HSE predicts that a chlorine dopant on a fluorine site (Cl_F) (site 1 of 3) in monoclinic BaBOF3 (P2_1/c, No. 14) (substituted fraction x = 1/24) has a substitution energy E_sub of 3.12 eV.
r²SCAN gives a zinc dopant on a silver site (Zn_Ag) (next to 6 Ag and 6 Al) in rhombohedral NiAg2Al5 (R3m, No. 160) (substituted fraction x = 1/8) a substitution energy E_sub of 0.11 eV.
GGA-PBEsol gives a calcium dopant on a chromium site (Ca_Cr) (12-fold site) in cubic Cr23C6 (Fm-3m, No. 225) (substituted fraction x = 1/23) a substitution energy E_sub of 2.82 eV.
GGA-PBEsol predicts that La substituting for Nb (next to 5 Au and 9 Nb) in Nb3Au2 (I4/mmm) (1 in 15) has a substitution energy E_sub of 1.25 eV.
HSE gives Te substituting for Se in Pd2Se3 (R-3c) (1 in 24) (remark: doubtful: it includes the strain energy of another functional's geometry) a substitution energy E_sub of -0.04 eV.
GGA-PBEsol predicts that a sodium dopant on a strontium site (Na_Sr) (14-fold site) in tetragonal Sr5Bi2O2 (P4/mmm, No. 123) (substituted fraction x = 1/20) has a substitution energy E_sub of 1.98 eV.
DFT-LDA predicts that a barium dopant on a strontium site (Ba_Sr) in hexagonal SrHg3 (P6_3/mmc, No. 194) (substituted fraction x = 1/6) has a substitution energy E_sub of 0.21 eV.
DFT-LDA predicts that Cl substituting for Te (next to 3 Pd) in HfPdTe4 (P-3m1) (1 in 16) (remark: doubtful: it includes the strain energy of another functional's geometry) has a substitution energy E_sub of -0.55 eV.
DFT-LDA predicts that a titanium dopant on an yttrium site (Ti_Y) (site 1 of 3) in rhombohedral Y3Sc2In2N7 (R3m, No. 160) (substituted fraction x = 1/9) (remark: doubtful: it includes the strain energy of another functional's geometry) has a substitution energy E_sub of 0.47 eV.
r²SCAN+SOC gives a silicon dopant on a germanium site (Si_Ge) in trigonal Y3NiAl3Ge2 (P31m, No. 157) (substituted fraction x = 1/6) a substitution energy E_sub of 0.20 eV.
PET-OMat-S (machine-learned potential) predicts that a sulfur dopant on a nitrogen site (S_N) (site 2 of 5) in rhombohedral Hf3ZrTiN5 (R3m, No. 160) (substituted fraction x = 1/20) has a substitution energy E_sub of 2.97 eV.
PET-OMAD-S (machine-learned potential) gives a cadmium dopant on a gold site (Cd_Au) in trigonal La3AuGa3Ge2 (P31m, No. 157) (substituted fraction x = 1/6) a substitution energy E_sub of 1.09 eV.
HSE gives Ge substituting for As (site 2 of 3) in Ga4AlP2As3 (Imm2) (1 in 15) (remark: doubtful: it includes the strain energy of another functional's geometry) a substitution energy E_sub of 2.19 eV.
MS1 gives a potassium dopant on a strontium site (K_Sr) (14-fold site) in tetragonal Sr3Mg2 (P4/mbm, No. 127) (substituted fraction x = 1/24) (remark: doubtful: it includes the strain energy of another functional's geometry) a substitution energy E_sub of 0.48 eV.
PET-OMat-S (machine-learned potential) predicts that As substituting for Bi (site 2 of 3) in BaSrMg2Bi4 (I4mm) (1 in 20) has a substitution energy E_sub of -0.61 eV.
r²SCAN predicts that Li substituting for Ni in CoNiZn2 (Fm-3m) (1 in 8) has a substitution energy E_sub of 0.13 eV.
GGA-PBEsol gives a selenium dopant on an arsenic site (Se_As) (8-fold site) in tetragonal Nb4Rh5As5 (I-4, No. 82) (substituted fraction x = 1/15) a substitution energy E_sub of 0.35 eV.
HSE gives a lanthanum dopant on an yttrium site (La_Y) in trigonal Mg3Y3PdGa2 (P31m, No. 157) (substituted fraction x = 1/9) a substitution energy E_sub of 0.24 eV.
HSE gives a lithium dopant on a zinc site (Li_Zn) (6-fold site) in hexagonal YNiZn4 (P-6m2, No. 187) (substituted fraction x = 1/24) a substitution energy E_sub of 0.34 eV.
PET-MAD-S 1.6 (machine-learned potential) gives Cd substituting for Ca in CaPtSiGe2 (I4mm) (1 in 5) a substitution energy E_sub of 3.34 eV.
r²SCAN+rVV10 gives Pb substituting for Mg (site 4 of 4) in Ca3Mg7Ag4 (C2/m) (1 in 21) a substitution energy E_sub of -0.41 eV.
GGA-PBEsol gives a zinc dopant on a gallium site (Zn_Ga) in cubic MgHfRhGa (F-43m, No. 216) (substituted fraction x = 1/8) a substitution energy E_sub of 0.31 eV.
r²SCAN+rVV10 gives W substituting for Mo (next to 4 Mo, 1 Ta and 3 Ti) in Ti3TaMo8 (Immm) (1 in 24) a substitution energy E_sub of 0.15 eV.
PET-OMat-S (machine-learned potential) predicts that a platinum dopant on a palladium site (Pt_Pd) (8-fold site) in tetragonal MgY2Pd3Al4 (P-4m2, No. 115) (substituted fraction x = 1/12) has a substitution energy E_sub of -0.60 eV.